rhombohedral Sr₃NiPtO₆ (011̄2) (space group R3̄c), outermost layer O, subsurface SrNi, from the bulk band edges
functional: r2SCAN+U
IP: 4.90 eV

monoclinic Na₄MgGe₂Se₆ (001) (space group C2), outermost layer half a plane of Na, subsurface Se, from the bulk band edges
functional: HSE
IP: 4.09 eV

monoclinic Na₂MnGeO₄ (011) (space group Pc), outermost layer half a plane of Na, subsurface Na and O, from the bulk band edges
functional: HSE
IP: 4.79 eV

monoclinic Cu₂ZnSiSe₃S (111̄) (space group Cm), outermost layer Se, subsurface Si, from the bulk band edges
functional: HSE
IP: 6.03 eV

tetragonal KReO₄ (110) (space group I4₁/a), outermost layer O, subsurface O, from the bulk band edges
functional: HSE
IP: 8.85 eV

orthorhombic LaCrO₃ (100), outermost layer 2 O, subsurface La, from the bulk band edges
functional: HSE
IP: 6.22 eV

monoclinic NdNbO₄ (010) (space group C2/c), outermost layer 2 O, subsurface Nd, from the bulk band edges
functional: HSE
remark: 4f levels left out
IP: 8.05 eV

orthorhombic BaCuO₂ (111) (space group Cmcm), outermost layer half a plane of Cu, subsurface O, from the bulk band edges
functional: r²SCAN
IP: 4.65 eV

post-perovskite CaPtO₃ (130), outermost layer CaO, subsurface 2 O, from the bulk band edges
functional: HSE
IP: 5.20 eV

hexagonal CdS (101̄0) (space group P6₃mc), outermost layer CdS, subsurface Cd₂S₂, from the bulk band edges
functional: HSE
IP: 6.76 eV
measured: CdS (phase not stated): ionisation energy 7.26 eV (photothreshold)

triclinic Bi₆MgNb₃O₁₈ (001) (space group P1), outermost layer 2 O, subsurface 2 Bi, from the bulk band edges
functional: HSE
IP: 5.70 eV

Cu4TiS4 (space group I-42m), (102) surface, ending in Cu4TiS4 over Cu4TiS4, from the bulk band edges
functional: r²SCAN
IP: 5.17 eV

Ca3Al2O6 (space group I4/mmm), (101) surface, ending in AlO over O, from the bulk band edges
functional: r²SCAN
IP: 4.72 eV

triclinic BaGa₂SiS₆ (010) (space group P1), outermost layer S, subsurface Ga, from the bulk band edges
functional: r²SCAN
IP: 7.30 eV

orthorhombic Na₂AuBi (310) (space group Cmcm), outermost layer Bi, subsurface Na, from the bulk band edges
functional: r2SCAN+rVV10
IP: 3.61 eV

Cs3SbS4·H2O (space group P21/c), (100) surface, ending in S over Cs, from the bulk band edges
functional: HSE
IP: 5.82 eV

hexagonal Al₅C₃N (213̄0) (space group P6₃mc), outermost layer Al₃CN, subsurface Al₄C₄, from the bulk band edges
functional: HSE
IP: 4.64 eV

Sc7V9O24 (space group P1), (10-1) surface, ending in O over VO, from the bulk band edges
functional: HSE
IP: 4.90 eV

rhombohedral Ba₂NH (0001) (space group R3̄m), outermost layer half a plane of H, subsurface Ba, from the bulk band edges
functional: HSE
IP: 3.91 eV

Ba10(PO4)6S (space group P-3), (01-11) surface, ending in O over Ba, O, O, PO, Ba, O, Ba, O, P and BaO3, from the bulk band edges
functional: r²SCAN
IP: 4.15 eV

NbSbF10 (space group P-1), (01-4) surface, ending in 4 F (out of 7 F) over 3 F (out of 7 F) and Nb2Sb2F6, from the bulk band edges
functional: HSE
IP: 12.15 eV

trigonal AgMgAlF₆ (101̄2) (space group P3̄1c), outermost layer 3 F, subsurface F, from the bulk band edges
functional: r²SCAN
IP: 7.02 eV

rock-salt ZnO (311), outermost layer half a plane of O, subsurface Zn, from the bulk band edges
functional: HSE
IP: 6.73 eV
measured: ZnO (P63mc): ionisation energy 7.3 eV (n-type, depends on adsorbed gases)

C3H4KN3OS3 (space group P-1), (011) surface, ending in H (out of HN) over S (out of HS), H (out of HS), N (out of HN) and C, from the bulk band edges
functional: HSE
IP: 6.20 eV